First-principles data

| crystal | space group | system | functional | remark | result |
|---|---|---|---|---|---|
| tetragonal germanium(IV) oxide | - | $\mathrm{Zn_{Ge}}$ defect, lowest-energy configuration for each charge state | r²SCAN | not checked against measurements | E(2-/-) - E$_{VBM}$ 0.61 eV; pressure coefficient of the (-1/-2) charge transition level with respect to the valence band edge 15 meV/GPa; pressure derivative of the (-1/-2) level depth below the conduction-band minimum 37 meV/GPa |
| initially bare TiN(100), after adsorbing 16.8 F per nm² | - | reaction F(g) → F(surface), 0.71 nm² cell | RPBE//r2SCAN+rVV10 | not checked against measurements; a rebuilt layer, which a real surface needn't reach; the slab may be too thin | mean energy of reaction for building up this coverage from zero -4.56 eV |
| a free-standing (100) film of 6 cation layers cut from β (C2/m) Ga2O3 | - | indexed on a 12.2 × 3.0 × 5.8 Å cell, 2×1 cell, with 1 × (O added as a peroxide) on each face per 35 Å² cell | r2SCAN+rVV10 | not checked against measurements; the k-mesh can miss a band edge | E$_{vac}$ − E$_{CBM}$(bulk) averaged over both faces 5.01 eV |
| amorphous mixed oxide of indium, gallium and zinc in the atomic proportions 5:1:3 | - | In atom (bonded to 5 O; 3.61 Å from the defect) at interstitial H (charge -1; as H on metal; nearest metals Zn at 1.7 Å, In at 1.9 Å, In at 2.9 Å, Zn at 3.1 Å and In at 3.5 Å) | HSE06 on r2SCAN geometries | such values missed their lab check, which had only other elements; a learned potential made the glass; usually not the lowest form at this charge; includes a lasting rearrangement of the glass; the sign means little, as η is near 1 | ¹¹⁵In NMR quadrupolar coupling parameter C_Q 74 MHz |
| α-cristobalite SiO$_{2}$(101) surface with 2.4 OSi(CH3)3 and 2.4 OH groups per nm² | - | surface C atom (bonded to 3 H, and to O of the adsorbate; 1.3 Å below the adsorbate-free surface's top heavy atom) beside reacted RuO4 (turned into CH3O4Ru (with CH3 from the slab, on Si)), coverage 0.61 × 10¹⁴ cm⁻² | r2SCAN+rVV10 | one of several forms of this termination; other products may be lower | C-H bond length (min) 1.09 angstrom; largest bond length d(C–H) 1.10 angstrom; r(C_surf–O_ads) 1.42 angstrom |
| wurtzite gallium mononitride | P6$_{3}$mc | nearest-neighbor $\mathrm{F_{N}}$–$\mathrm{V_{Ga}}$ pair, defect charge +1, total spin 1, approximate point group Cs | r2SCAN on HSE06 geometries | the ground state is unsure | spin population summed over all F atoms 0.00 electrons; spin population summed over all Ga atoms -0.03 electrons; spin population summed over all N atoms 2.03 electrons |
| diamond cubic elemental silicon | Fd-3m | $\mathrm{Cu_{Si}}$ defect, charge +1, spin 1, about C3v symmetry, nucleus: Si with 4 Si at 2.36 Å, 7.7 Å from the atom with the most spin, mean of 6 alike | PBEsol on HSE06 geometries | the ground state is unsure | site spin magnetisation (Voronoi-cell integration) 0.014 electrons |
| N adsorbed on clean Mo(100), coverage 1.3 nm⁻² | - | 0.79 nm² surface cell | rev-vdW-DF2//r2SCAN+rVV10 | r2SCAN+rVV10 missed its lab check on level shifts; r2SCAN+rVV10's magnetism here may be an artefact | electron work function 4.20 eV; ΔWF vs. unmodified surface -0.16 eV |
| Zn/GaSe monolayer with one upper-face Se monovacancy (one Zn atom, no substrate) | - | - | RPBE on r2SCAN+rVV10 geometries | the same calculation in r2SCAN+rVV10 missed its lab check; may not be converged | E$_{TS}$ (through-sheet penetration, free atom = 0) 1.39 eV; energy of the penetration transition state referenced to the adatom on the pristine sheet 1.27 eV |
| amorphous mixed oxide of indium, gallium and zinc in the atomic proportions 2:2:1 | - | O atom (bonded to 2 In and 2 Ga; 3.82 Å from the defect) at interstitial H (charge +1; as a hydroxyl; nearest metals In at 2.6 Å, In at 2.8 Å, In at 2.9 Å, In at 3.0 Å and Ga at 3.1 Å) | r²SCAN | such values missed their lab check; a learned potential made the glass | ¹⁷O quadrupolar coupling constant C_Q -2.35 MHz; η$_{Q}$ 0.42 |
| the aqueous cleavage of the B-O bond of B(OH)F-OSi(OH)3 (a cluster model of borosilicate glass) by H3PO4 | - | 3 further explicit waters, etchant at 1 mol/L, associative path | ωB97M-V/SMD//B3LYP-D4 | this method missed its lab check | effective activation Gibbs energy at 25 °C (maximum rise above the lowest preceding minimum, reactants included) 46.8 kJ mol⁻¹; log10(k$_{Eyring}$/s⁻¹) per bond at 25 °C with 1 mol/L etchant 4.6; log_10 of the per-bond second-order Eyring rate constant (M⁻¹ s⁻¹) at 25 °C in the dilute limit 5.4 |
| amorphous InGaZnO4 (cooled at 270 K/ps) | - | O atom (neighbours Zn at 1.92 Å (which has 4 O), In at 2.07 Å (5 O), In at 2.20 Å (6 O)), defect-free, quenched sample 1, 1 eV broadening, energy scale calibrated to ZnO's measured peak | r2SCAN with a full core hole | not checked against measurements; a learned potential made the glass | σ$_{peak}$ (O K-edge absorption, 1st of 2 peaks) 1.08 Mb; oxygen K-edge photoabsorption cross section at peak 2 of 2 0.63 Mb |
| YAl3N4 | Cm | interstitial Ni, an ordered alloy | r2SCAN with HSE06 band edges | a lower state may be missing; less sure for a partly filled d or f shell; the host's gap may be too narrow | E(+/2+) - E$_{VBM}$ 1.10 eV; E$_{CBM}$ - E(+/2+) 2.61 eV; E(0/+) - E$_{VBM}$ 1.90 eV; E$_{CBM}$ - E(0/+) 1.81 eV |
| (Sc, Nb) co-doped CaTiO$_{3}$ perovskite (1 Sc and 1 Nb on Ti sites per 8 f.u.) | - | most favorable arrangement found, cell and ions relaxed, space group P1, referred to pseudo-cubic axes a ≤ b ≤ c | PBEsol | the same calculation in PBEsol on the r2SCAN+rVV10 structure missed its lab check | ion-clamped dielectric constant in the a direction 5.84; high-frequency dielectric constant along b 5.85; cc component of the high-frequency dielectric tensor ε$_{∞}$ 5.77 |
| Hf dopant on the Al sublattice at the (10-10)-plane 180° domain wall in wurtzite AlN | - | +4% in-plane (0001) biaxial strain, zigzag inversion domain wall IDB*, charge +1, wall coverage of one defect per 94 Å², sideways motion with the wall held flat | PBEsol on r2SCAN+rVV10 geometries | not checked against measurements; uncorrected for its images' field, which can attract the wall | E$_{b}$ (wall step through the defect, easier direction) 1.520 eV; migration barrier for the domain-wall step through the defect, harder direction 1.593 eV; overall energy barrier for the domain wall to pass the defect, easier direction 1.881 eV; ΔE$_{barrier}$ for the DW to pass the defect, overall, harder direction 1.907 eV |
| Mg_Rh in RhSi(011) (structure type MnP, Si termination, depth 0.5 Å) | - | unit cell with b < a < c, Mg leaves the site during geometry optimization | rev-vdW-DF2 | - | Mg height above the topmost atoms of the clean surface 0.40 angstrom; off-site displacement of Mg 1.00 angstrom; d$_{min}$(Mg–Si) 2.66 angstrom; d$_{min}$(Mg–Rh) 2.70 angstrom; Bader net atomic charge Q(Mg) 1.41 e; maximum host-atom displacement 0.19 angstrom |
| amorphous mixed oxide of indium, gallium and zinc in the atomic proportions 1:2:1 | - | O atom (bonded to 1 In, 2 Ga and 1 Zn; 2.91 Å from the defect) at an O vacancy holding one H (charge +1; as H on metal; the missing O was bonded to 3 Ga; nearest metals Ga at 1.7 Å, Ga at 2.7 Å, Zn at 3.2 Å, Ga at 3.3 Å and Zn at 3.5 Å) | r²SCAN | such values missed their lab check; a learned potential made the glass | ¹⁷O quadrupolar coupling constant C_Q -2.47 MHz; η$_{Q}$ 0.35 |
| amorphous Al2O3 with 7.2 OH per nm² | - | reaction O-H* + HfCl4 → O-HfCl3* + HCl at a full inhibitor layer of acetylacetone (enol) (bound by Hacac + OH* → C5H7O2* + H2O; 3.6 per nm²), 1.11 nm² cell | optB88-vdW//r2SCAN+rVV10 | not checked against measurements; one patch of a glass that a learned potential made; the slab has a lower form | E$_{TS}$ relative to the separated reactants 0.64 eV; barrier height measured from the adsorbed state 2.33 eV; transition-state destabilization by the inhibitor (positive if raised), inhibited minus uninhibited surface at their respective best sites 2.16 eV; ΔE$_{rxn}$ (separated reactants → adsorbed products) 0.44 eV; overall reaction energy, separated reactants to separated products 0.31 eV |
| a-HfO$_{2}$ on a-In$_{2}$O$_{3}$ | - | O vacancy with added 2 F (charge 0; 0.8 Å into the amorphous In2O3 from the interface; nearest its centre are F at 1.1 Å, F at 1.4 Å and In at 1.8 Å) in a stack | PBEsol on HSE06 geometries | atoms' shifts narrowly missed their lab check; one small model of the interface | initial-state In 3d binding energy shift due to the defect, for a single atom 1.8 Å from the defect centre 0.11 eV; initial-state In 3d binding energy shift due to the defect, for a single atom 2.0 Å from the defect centre 0.09 eV; initial-state O 1s binding energy shift due to the defect, for a single atom 2.7 Å from the defect centre -0.06 eV; initial-state Hf 4f binding energy shift due to the defect, for a single atom 2.8 Å from the defect centre 0.21 eV; defect-induced initial-state O 1s binding-energy shift for one atom 2.8 Å from the defect center (3rd highest value among 3 site types at that distance) -0.01 eV; defect-induced O 1s XPS binding energy shift in the initial-state approximation for an atom located 2.8 Å from the center of the defect, ranked 2nd of the 3 types there in descending order of value 0.06 eV |
| regular network O atom close to the interface of amorphous Al$_{2}$O$_{3}$ on amorphous InGaZn$_{4}$O$_{7}$ | - | 1.3 Å into the amorphous Al2O3 from interface 2, total charge +1, reaction: O-H → H on another O, sought towards the channel's middle | HSE06 + transition-state theory with a kT/h prefactor | one path at one site in one model; the products have a lower arrangement; not checked against measurements | decadic logarithm of the ZPVE-corrected rate constant of the reverse reaction in s⁻¹ at 125 °C 10.5; decadic logarithm of the ZPVE-corrected rate constant of the reverse reaction in s⁻¹ at 400 °C 11.7 |
| single interstitial La atom in a-AlN | - | E$_{F}$ at midgap | PBEsol on r2SCAN geometries | not checked against measurements; a learned potential made the glass | preferred charge state 1 e |
| amorphous In-Zn oxide (In:Zn = 1:3) | - | O atom (neighbours Zn at 1.89 Å (which has 3 O), In at 2.09 Å (4 O), In at 2.13 Å (6 O); 3.0 Å from the defect) at an O vacancy holding one H (charge -1; as H on metal; the missing O was bonded to 1 In and 3 Zn; nearest metals Zn at 2.0 Å, Zn at 2.1 Å, Zn at 2.4 Å, In at 2.5 Å and Zn at 3.1 Å) | r²SCAN | such values missed their lab check; a learned potential made the glass; it may ionize in a larger cell; metals trap two of the electrons, and in HSE06 such forms are almost never as stable as charge +1; includes a lasting rearrangement of the glass | ¹⁷O quadrupolar coupling constant C_Q 4.92 MHz; η$_{Q}$ 0.74 |
| Σ7 (321)[-111] symmetric tilt grain boundary in bcc Fe | - | - | r²SCAN | not checked against measurements; r2SCAN probably overstates its magnetism | W$_{sep}$ (work of separation) 3.98 J m⁻² |
| monoclinic hafnium(IV) oxide | P2$_{1}$/c | baddeleyite structure, a < b < c, β = 100°, (110)[00-1] shear, all other stress components relaxed | PBEsol | not checked against measurements | engineering shear strain at peak shear stress 11.5 % |